Calculated properties

TiAlO3 (space group Pnma), +1.5% biaxial strain in the (001) plane by DFT (PBEsol) → mean density of states in a window of roughly ±0.4 eV centred on EF 0.429 states/eV per atom, degree of spin polarisation around EF 97.43 %, maximum spin magnetic moment on a single atom 0.906 μB, strain-induced change in total energy 5.132 meV atom⁻¹, half-trace of the in-plane stress tensor (compression negative) 6.309 GPa
Ta2Ir5RuSi4 (space group I4/mmm) by vdW-DF2 (remark: doubtful: it includes the strain energy of another functional's geometry) → formation enthalpy -0.29 eV/atom
ordered Rb0.4Na0.6Br (space group C2/m), under uniaxial strain of +1% in the [001] direction by DFT (PBEsol) → hole effective mass (harmonic mean over directions) 1.257 m_0, strain-induced change in total energy 0.154 meV atom⁻¹, axial stress under uniaxial loading (tensile positive) 0.203 GPa
SrFeSn2Ge (space group I4mm) by DFT (r2SCAN) → transverse elastic wave velocity in the polycrystal 1.931 km s⁻¹, Debye temperature from elastic constants 223.8 K